{"formula": "gas-phase reaction Ru(dmbd)(CO)3 → Ru(dmbd)(CO)2 + CO", "case": "dmbd: 2,3-dimethylbutadiene", "xc": "ωB97M(2)//PBE0-D3(BJ)", "remark": "the same calculation in ωB97M-V missed its lab check", "reaction enthalpy at 298 K [kJ/mol]": 178.1}
{"formula": "In-Ga-Zn oxide (amorphous, 2:1:1 metal atomic ratio)", "case": "O vacancy (charge +1; the missing O was bonded to 3 In and 1 Ga; nearest metals In at 1.9 Å, In at 2.0 Å, Ga at 2.4 Å, In at 2.8 Å and Zn at 3.3 Å)", "xc": "LAK on r2SCAN geometries", "remark": "not checked against measurements; a learned potential made the glass; it may ionize in a larger cell; this form is never the stable one in HSE06", "standard deviation of the whole ESR pattern from In, Ga and H hyperfine splittings [mT]": 412.3, "standard deviation of the whole ESR pattern from In, Ga and H hyperfine splittings (without the nucleus that adds most) [mT]": 31.2, "participation ratio of the spin (as a share of a cell of about 170 atoms)": 0.046}
{"formula": "an isolated pair of neutral S and Pb atoms", "case": "lowest electronic state found, spin-unrestricted", "xc": "scalar-relativistic PBE0", "remark": "unlike r2SCAN's", "net number of unpaired spins (0.45 Å apart)": 2}
{"formula": "Cl substitutional at the Se site of freestanding single-layer 2H-WSe2", "xc": "rev-vdW-DF2", "most stable charge with Fermi level in mid gap [e]": 1}
{"formula": "reaction cyclo[CH(SiCl3)CHCHCHCH]* → cyclo[CH(SiCl2)CHCHCHCH]* + Cl* on Si-terminated hexagonal MoSi2(10-11)", "xc": "RPBE//rev-vdW-DF2", "remark": "the barrier may be too low, as DFT didn't follow the whole path", "activation barrier from the adsorbed reactant [eV]": 1.52, "energy of the transition state relative to the gas-phase reactant [eV]": 1.30}
{"formula": "tetragonal ditantalum silicide", "sg": "I4/mcm, No. 140", "case": "(100) single crystal, in-plane transport perpendicular to [001], fully diffuse surface scattering (p = 0)", "xc": "r2SCAN + a Boltzmann size-effect model", "remark": "not checked against measurements; its bulk resistivity comes from a calculation that missed its lab check", "square-wire resistivity at 295 K (5 nm wide) [μΩ cm]": 77.6, "square-wire resistivity at 295 K (10 nm wide) [μΩ cm]": 60.2, "square-wire resistivity at 295 K (20 nm wide) [μΩ cm]": 51.3}
{"formula": "amorphous In-Ga-Zn oxide (In:Ga:Zn = 1:2:1)", "case": "O atom (bonded to 1 In and 2 Ga at 1.85 to 2.19 Å), defect-free, quenched sample 2", "xc": "HSE06 on r2SCAN geometries", "remark": "such values missed their lab check; a learned potential made the glass", "quadrupole coupling C_Q of ¹⁷O [MHz]": 4.72}
{"formula": "interstitial O in a stack of monoclinic HfO2(010) between Mo(110) electrodes with 5.6 more O per nm²", "case": "in HfO2 (monoclinic), d = 3.8 Å from the outer electrode plane at interface 1, 9.4x10^13 cm^-2", "xc": "LAK", "remark": "one site in one model; the defect moves or rebonds away from this site; only its sign was checked against measurements", "shift of the electron barrier (positive if the effective work function rises) [eV]": 0.03}
{"formula": "CNH* decomposition to NH* and C* over Si/Ti-terminated TiSi2(131) (C54 phase, a < b < c)", "xc": "optB88-vdW//rev-vdW-DF2", "remark": "the same calculation in rev-vdW-DF2 missed its lab check", "activation barrier from the adsorbed reactant [eV]": 1.20}
{"formula": "As_Si substitutional defect at the coincidence-site-lattice interface of Si-terminated CoSi2(111) with β-phase Si3N4(0001)", "case": "substitutional at the Si site under greatest compression, 0.49 nm² per solute, 4:1 supercell matching, rotation 0°, in-plane strain in Si3N4 of -1.2% and -1.2%", "xc": "DFT (r2SCAN)", "remark": "not checked against measurements; an idealized interface, with no sites tried inside the Si3N4", "segregation energy from a substitutional site in bulk CoSi2 (negative if bound) [eV]": 0.95}
{"formula": "amorphous TiO2 film surface with an areal OH density of 4.1/nm²", "case": "HfCl4 adsorbed on a full inhibitor layer of pyridine (bound by pyridine + H* → C5H6N*; 1.4 per nm²), A = 1.46 nm², P = 10 Pa", "xc": "transition-state theory on rev-vdW-DF2//r2SCAN+rVV10", "remark": "not checked against measurements; one patch of a glass that a learned potential made; the reference layer relaxed to a lower form; with estimated vibrations", "log10 of the equilibrium fractional coverage by the intact molecule, ignoring reactions (250 °C)": -1.1}
{"formula": "oxidative addition Ru(C6H6)(g) + HI(g) → RuH(C6H6)I(g)", "xc": "PBE0-D3(BJ)//ωB97X-D3(BJ) (ωB97X-V for some structures)", "remark": "the same calculation in ωB97M-V missed its lab check on transition metals' reaction enthalpies", "reaction enthalpy at 298 K [kJ/mol]": -257.9}
{"formula": "the reaction CH2CCCCH2* → CH2CCCCH* + H* on Co/Si-terminated CoSi2(110)", "xc": "rev-vdW-DF2", "remark": "this method missed its lab check", "activation barrier from the adsorbed reactant [eV]": 0.60, "energy of the transition state relative to the gas-phase reactant [eV]": -2.70}
{"formula": "NiAl", "sg": "Pm-3m", "case": "free-standing 1.86 nm thick (100) film, 13 atomic layers, both faces Al-terminated", "xc": "DFT (r2SCAN)", "remark": "this method missed its lab check on elements' work functions", "work function [eV]": 3.90}
{"formula": "Si(100)-(2×1), with one H on each dimer atom", "case": "etch step (*Si)2(*SiH)Si(NH2) + HCl(g) → (*Si)2SiCl(NH2) + *SiH2 (HCl breaking the Si-Si dimer bond), 1.18 nm² cell", "xc": "r2SCAN+rVV10", "length of the new Si-Cl bond in the product [Å]": 2.09, "length of the new Si-H bond in the product [Å]": 1.48}
{"formula": "transition state of the gas-phase reaction MoOCl4 + Si(OH)2(OSiH3)2 → MoO(OSi(OH)(OSiH3)2)Cl3 + HCl", "case": "singlet path; second reactant: a molecular model of a geminal silanol; surface modeled: silica", "xc": "ωB97X-D3(BJ)", "magnitude of the imaginary frequency [cm-1]": 890, "total Hirshfeld charge on the first reactant's atoms [e]": 0.05}
{"formula": "CHCHO* dissociation into HCO* and CH* on Rh(111)", "xc": "r2SCAN+rVV10//rev-vdW-DF2", "remark": "the same calculation in rev-vdW-DF2 missed its lab check; the slab's lower magnetic state isn't used", "activation barrier from the adsorbed reactant [eV]": 0.55}
{"formula": "cluster of 6 Ti atoms on Cu(111)", "case": "most stable isomer not lying flat on the surface", "xc": "r2SCAN+rVV10", "remark": "its magnetic state differs between methods", "shortest Ti-Ti distance within the cluster [Å]": 2.43, "shortest distance to a surface Cu atom [Å]": 2.44, "net Bader charge on the cluster [e]": 2.90, "net Hirshfeld spin moment on the cluster [μB]": 7.3, "adhesion energy against the free cluster frozen in this shape (positive if bound) [eV]": 11.66}
{"formula": "Ruddlesden–Popper (RP) compound Sr4Ti3O10", "case": "(001) film at +0.5% biaxial strain, space group Cmce, the ideal Ruddlesden-Popper cell's axes a ≤ b", "xc": "DFT-LDA", "remark": "the same calculation in r2SCAN+rVV10 missed its lab check; functionals disagree on whether it's polar; its symmetry isn't settled; r2SCAN+rVV10 missed a lab check of how strain shifts anatase's soft mode", "soft-mode frequency along a [cm-1]": 54, "soft-mode frequency along b [cm-1]": 54, "soft-mode frequency along c [cm-1]": 183, "soft-mode share of the ionic permittivity along a": 0.42, "soft-mode share of the ionic permittivity along b": 0.42, "soft-mode share of the ionic permittivity along c": 0.30}
{"formula": "gaseous TiMe3⁻", "case": "triplet, anion of: trimethyltitanium", "xc": "ωB97X-D3(BJ)", "remark": "a ground state's spin is unsure", "Ti-C distance (center to ligand) [Å]": 2.222, "smallest C-Ti-C angle [degrees]": 109, "largest C-Ti-C angle [degrees]": 127}
{"formula": "single Cu adatom on Sn-substituted Co(0001) (Sn in 1/4 of the top layer)", "xc": "transition-state theory on r2SCAN+rVV10 with RPBE's prefactor", "remark": "not checked against measurements; the added element's arrangement is assumed", "rate per path of hopping in the easiest direction (25 °C) [s⁻¹]": 1.7e+06, "rate per path of hopping in the easiest direction (100 °C) [s⁻¹]": 2.9e+07, "rate per path of hopping in the easiest direction (250 °C) [s⁻¹]": 7.1e+08, "rate per path of hopping in the easiest direction (400 °C) [s⁻¹]": 4.2e+09}
{"formula": "an isolated pair of neutral Nb and Bi atoms", "case": "lowest electronic state found, relative to the separate atoms", "xc": "scalar-relativistic PBE0", "remark": "not checked against measurements; lacks spin-orbit coupling, which matters here", "interaction energy (1.1 Å apart) [eV]": 197.3, "interaction energy (1.2 Å apart) [eV]": 132.6, "interaction energy (1.3 Å apart) [eV]": 90.17, "interaction energy (1.4 Å apart) [eV]": 61.21, "interaction energy (1.5 Å apart) [eV]": 41.35, "interaction energy (1.6 Å apart) [eV]": 27.15}
{"formula": "free-standing HfO2 slab (parent phase: polar orthorhombic Pca21, orientation: (101), cation layers: 12)", "case": "polar axis along c, 1×2 supercell, 1 O²⁻ transferred from the negative to the positive surface per 73 Å²", "xc": "r2SCAN+rVV10", "remark": "not checked against measurements; the k-mesh can miss a band edge", "electron affinity (from the bulk band edge, polarization's positive face) [eV]": 2.34, "electron affinity (from the bulk band edge, polarization's negative face) [eV]": 1.51}
{"formula": "process e⁻ + GeH3(NCO) → GeH3 + NCO⁻ (dissociative attachment, gas phase)", "xc": "ωB97M-V//ωB97X-D3(BJ)", "remark": "not checked against measurements", "thermochemical threshold energy at 0 K [eV]": 0.65}